Calculated properties

compound, symmetry, case, lab value, functional, theoretical band gap Eg [eV]
SrAl2ZrO6, Imm2, -, -, DFT (r2SCAN), 4.0
SnSrO3, Pm-3m, at p = 20 GPa, "SnSrO3 (perovskite, Pnma) at ambient pressure: optical gap = 4.06 eV", HSE06@PBE, 4.6